First-principles data

crystal & symmetry & theory & remark & result \\
\hline
AlGa$_{4}$InSb$_{6}$ & Cm & r2SCAN & - & shortest distance from Sb to its first shell of neighbours 2.643 Å; longest distance from Sb to its first shell of neighbours 2.814 Å \\
Au$_{3}$Ba$_{2}$Sb$_{3}$O$_{8}$ & R32 & PBE & doubtful & shortest distance from Sb to its first shell of neighbours 2.148 Å \\